Simulation summary

| crystal | case | method | remark | isotropic HFCC of ²⁹Si [MHz] | ²⁹Si dipolar hyperfine coupling T (A∥ = a_iso + 2T) [MHz] |
|---|---|---|---|---|---|
| Si | Sc interstitial defect (Scᵢ), charge +2, spin 1/2, about C3v symmetry, nucleus: Si with 4 Si at 2.34 to 2.48 Å and 1 Sc at 2.83 Å, 2.83 Å from the atom with the most spin, mean of 3 alike | PBEsol on HSE06 geometries | the isotropic part lacks core polarization | -3.18 | -6.04 |